Formula & Space group & Case & Theory & Remark & Result \\
\hline
amorphous ZrO2 & - & reaction Zr-O + H2O → Zr-OH + H-O of one molecule with one Zr-O bond, at one 2.01 Å bond picked for a low transition state, with the attacked Zr bonded to 7 O, and the leaving O to 2 Zr at an angle of 150° to the bond, in the product & r²SCAN+rVV10 & a learned potential made the glass; other bonds change too; the molecule falls apart with next to no barrier; the attacked bond doesn't fully break & Bader charge of the attacked Zr 2.70 e; Bader charge of the leaving O -1.31 e; Bader charge of the molecule's O -1.32 e; Bader charge of the transferred H 0.65 e \\
2H-WSe2 & - & Cd_W & r²SCAN+rVV10 & - & distance from the Cd atom to its nearest neighbour, Se (charge +1) 2.67 Å; displacement of the Cd atom from the lattice site (charge +1) 0.17 Å; distance from the Cd atom to its nearest neighbour, Se (charge 0) 2.68 Å; displacement of the Cd atom from the lattice site (charge 0) 0.18 Å \\
NH2/NH-terminated β-Si3N4(0001) (6.0 NH2 nm⁻², 6.0 NH nm⁻²) & - & reaction N-MoF5* + NH3 + NH3 → N-MoF4(NH2)* + NH3·HF (co-reactant's ligand exchange; following N-H* + MoF6 → N-MoF5* + HF; the grafted Mo is bonded to one N of the surface; one surface proton has also moved), periodic surface cell, 1.50 nm² & r²SCAN+rVV10 & - & zero-point correction to the co-adsorption energy of both molecules before reaction 0.15 eV \\
dissociative attachment of a free electron to TaCl4Br (gas phase, products TaCl4⁻ and Br) & - & - & B2GP-PLYP-D3(BJ)//ωB97X-D3(BJ) & not checked against measurements; a ground state's spin is unsure & thermochemical threshold energy at 0 K 1.36 eV \\
gas-phase dissociative ionization e⁻ + TeMe(vinyl) → TeMe + C2H3⁺ + 2 e⁻ & - & - & CCSD(T)//ωB97X-D3(BJ) & not checked against measurements & thermochemical threshold energy at 0 K 11.24 eV \\
PhEt adsorbed on Mo(110) precovered with 8.0 O per nm² & - & 1.12 nm² cell, PhEt: ethylbenzene & optB88-vdW//rev-vdW-DF2 & the same calculation in rev-vdW-DF2 missed its lab check on clean surfaces; the layer rearranges into a higher form than its reference, and a lower one may exist & adsorption energy (negative if bound) -1.95 eV; change in adsorption energy from the clean surface (positive if weaker) 0.53 eV \\
OH-terminated m-HfO2(-111) (terminal OH: 2.3 nm⁻², bridging OH: 2.3 nm⁻²) & - & surface O atom (bonded to 2 H and Hf; donating an H bond to O; 0.4 Å above the adsorbate-free surface's top heavy atom) beside reacted CF3COOH (split into C2F3O2 (on Hf) and H (on O)), adsorbate coverage of 0.76 per nm² & r²SCAN on r²SCAN+rVV10 geometries & other products may be lower & Bader charge of O (ground state) -1.32 e; Bader charge of O (with the core hole, counting its charge) -0.98 e \\
MgO & Fm-3m & interstitial Ag & HSE & a lower state may be missing; a charge may not be stable; the carriers may be the host's own; this method missed its lab check & highest stable charge 3 e \\